{"formula": "NdCr2Fe10", "sg": "Immm", "xc": "PBE", "lattice constant a [Å]": 4.661, "lattice constant b [Å]": 8.446, "lattice constant c [Å]": 8.523}
{"formula": "PbSnPBi", "sg": "R3m", "case": "at 3 GPa", "xc": "PBE", "lattice constant a [Å]": 4.773, "lattice constant c [Å]": 18.98, "density [g/cm³]": 7.528, "mean distance to the nearest neighbour [Å]": 2.788, "shortest distance from Sn to its first shell of neighbours [Å]": 2.806, "longest distance from Sn to its first shell of neighbours [Å]": 2.996}
{"formula": "rhombohedral In2 N5 Sc2 Y1", "sg": "No. 160", "xc": "PBE", "lattice constant a [Å]": 3.329, "lattice constant c [Å]": 39.90, "density [g/cm³]": 6.226, "mean distance to the nearest neighbour [Å]": 2.314}
{"formula": "monoclinic Au2 O3 Sc2 Se3", "sg": "No. 5", "case": "under uniaxial strain of +0.5% in the [100] direction", "xc": "PBEsol", "lattice constant a [Å]": 12.15, "lattice constant b [Å]": 3.945, "lattice constant c [Å]": 8.924, "density [g/cm³]": 7.257, "mean distance to the nearest neighbour [Å]": 2.133, "shortest distance from Sc to its first shell of neighbours [Å]": 1.946}